Computed values

Sn-for-Ti substitution at the (011) twin interface in TiSi2 with the C54 structure, A = 1.13 nm² per solute, unit cell set with c > b > a / RPBE (remark: not checked against measurements) / segregation energy at the most stable site, relative to a substitutional site in bulk TiSi2 (negative = favorable segregation): -0.90 eV
P substituting for Si at the coincidence interface of C54 TiSi2(001) with Si-terminated 3C-SiC(111), substituting on the most compressed Si site, one solute atom per 0.59 nm², matched at 3:7 surface cells, rotated by 10.7°, SiC strained by 1.6% and 1%, with a the shortest axis and c the longest / r2SCAN meta-GGA (remark: not checked against measurements; an idealized interface, with no sites tried inside the SiC) / E_seg vs. substitutional solute in bulk TiSi2 (E_seg < 0: segregation favored): 0.06 eV
Cl substituting for Si at the metastable form of the coincidence interface of C54 TiSi2(001) with N-terminated wurtzite AlN(000-1), substituting on the most open Si site, one solute atom per 0.79 nm², matched at 4:9 surface cells, rotated by 0.1°, AlN strained by 2.5% and 1.9%, with a the shortest axis and c the longest / r2SCAN meta-GGA (remark: not checked against measurements; an idealized interface, with no sites tried inside the AlN; the clean interface may be only metastable; the solute relaxes over 1 Å off that site) / E_seg vs. substitutional solute in bulk TiSi2 (E_seg < 0: segregation favored): -2.00 eV
S substituting for Ti at the coincidence interface of C54 TiSi2(001) with bcc Ta(110), substituting on the most open Ti site, one solute atom per 1.18 nm², matched at 6:15 surface cells, rotated by 10.7°, Ta strained by 1.6% and 0.2%, with a the shortest axis and c the longest / r2SCAN meta-GGA (remark: not checked against measurements; an idealized interface, with no sites tried inside the Ta) / E_seg vs. substitutional solute in bulk TiSi2 (E_seg < 0: segregation favored): -3.26 eV
S substituting for Ti at the coincidence interface of C54 TiSi2(001) with Ti-terminated TiN(111), area per solute 1.38 nm², commensurate at 7:19 surface cells, twist angle of 4.2°, in-plane strains of -3.1% and -3.6% in TiN, lattice axes labelled a < b < c / r2SCAN meta-GGA (remark: not checked against measurements; an idealized interface, with no sites tried inside the TiN; may not be fully relaxed; the host has moments that may be an artifact; the interface was relaxed in a higher electronic state) / segregation energy at the most stable site, relative to a substitutional site in bulk TiSi2 (negative = favorable segregation): -3.37 eV
carbon substituted for silicon at the coherent interface between C54-phase TiSi2(001) and oxygen-terminated alpha-quartz SiO2(0001), substituting for Si 1.1 Å from the interface plane, one solute atom per 0.59 nm², matched at 1:1 surface cells, rotated by 0.1°, SiO2 strained by -2.9% and -3.4%, with a the shortest axis and c the longest / r2SCAN meta-GGA (remark: not checked against measurements; an idealized interface, with no sites tried inside the SiO2; the solute relaxes over 1 Å off that site) / E_seg vs. substitutional solute in bulk TiSi2 (E_seg < 0: segregation favored): -1.46 eV